First-principles data

crystal; space group; functional; CBM effective mass [m0]
MgZn5Se2Te4; #156; DFT (PBEsol); 0.13
SrCO3; R3m; HSE06 hybrid DFT; 0.76